First-principles data

- rhombohedral BrCuHLi(11-20) surface in No. 160, d_slab = 7.5 Å: HSE03 theoretical energy gap 3.66 eV
- TiTaNbMo3 in Cmm2, (010) surface, 4.5 Å film: DFT-LDA theoretical energy gap 0.00 eV